Simulation summary

Calculations on K5AuAs2 (space group P63/mmc) (+1.6% biaxial strain in the (10-10) plane, other dimensions held) with HSE06@PBE yield a calculated band gap of 0.90 eV.